First-principles data

- AlNbO4 (P2/c): r²SCAN average distance from the Al site to its 8 nearest neighbors 2.179 angstrom
- Pt2AlSi (P21/m): GGA-PBEsol average distance from the Al site to its 8 nearest neighbors 2.629 angstrom